Calculated properties

HSE06 + transition-state theory with a kT/h prefactor gives an O-back-bonded Si dangling bond (two Si neighbours plus one O) near SiO2 on Si(001), model 3 (0.7 Å into the Si from interface 2, total charge 0, reaction: Si-H + H′2 → Si-H′ + HH′) (remark: one path at one site in one model; this method missed its lab check) a lg(kf/s⁻¹), ZPE-corrected, at 125 °C of -4.4 and a lg(kf/s⁻¹), ZPE-corrected, at 400 °C of 2.9.